formula  space group  functional  remark  formation enthalpy [eV atom⁻¹]
tetragonal K₂BiO₃F  I4mm, #107  r²SCAN  -  -1.7
Ba2ScAlO5  Imma  MACE-MPA-0 (machine-learned potential)  -  -3.2
LaCuPdAu  Pmmm  TPSS  -  -0.3
tetragonal Ga₂AlNP₂  I4̄m2, #119  PET-OMAD-S+D3(BJ) (machine-learned potential)  -  -0.3
monoclinic Zn₄SeS₂Te  Cm, #8  SOGGA  doubtful: it includes the strain energy of another functional's geometry  -0.6
orthorhombic Ag₂Pd₂Al₃  Imm2, #44  HSE06  doubtful: it relaxed to a cell whose proportions differ from the given one's by over 8%  -0.5
cubic CuGeSb  P2₁3, #198  PBEsol  -  0.1
Ba3Zn2As4  C2/m  PBEsol+D3(BJ)  doubtful: it includes the strain energy of another functional's geometry  -0.9